## m-HfO<sub>2</sub> (001) slab in vacuum (P21/c, 6 cation layers), H<sub>2</sub>O coverage of 4 per 26 Å² on each side
r2SCAN+rVV10 results
remark: not checked against measurements
mean bond length in cation layer 1 (counted from the surface, mean of both faces): 2.126 Å
mean bond length in cation layer 2 (counted from the surface, mean of both faces): 2.124 Å
mean bond length in cation layer 3 (counted from the surface, mean of both faces): 2.125 Å

## isolated slab with 6 metal-atom layers built from bulk P42/nmc ZrO<sub>2</sub> in the (001) orientation, indexing cell 3.6 Å × 3.6 Å × 5.2 Å, HCl uptake of 2 per 26 Å² per side
r2SCAN+rVV10 results
remark: not checked against measurements
mean bond length in cation layer 1 (counted from the surface, mean of both faces): 2.183 Å
mean bond length in cation layer 2 (counted from the surface, mean of both faces): 2.156 Å
mean bond length in cation layer 3 (counted from the surface, mean of both faces): 2.157 Å